First-principles data

Crystal & Space group & Case & Method & Remark & a$_{iso}$(²⁷Al) [MHz] & b(²⁷Al) = (A$_{∥}$ − A$_{iso}$)/2 [MHz] \\
\hline
α-Al$_{2}$O$_{3}$ & #167 & $\mathrm{Ga_{Al}}$–$\mathrm{Zn_{Al}}$ pair, charge +1, spin 1, about C1 symmetry, nucleus: Al with 6 O at 1.83 to 1.99 Å, 1.89 Å from the atom with the most spin & PBEsol on HSE06 geometries & HSE06, which gave the structure, may spread the hole too far; the isotropic part lacks core polarization & -7.55 & 0.42 \\
wurtzite AlN & P63mc & Pd on Al's site, charge -1, spin 1, about Cs symmetry, nucleus: Al with 4 N at 1.85 to 1.91 Å, 3.09 Å from the atom with the most spin, mean of 2 alike & DD-PBE0 on HSE06 geometries & the isotropic part lacks core polarization & -3.50 & 0.43 \\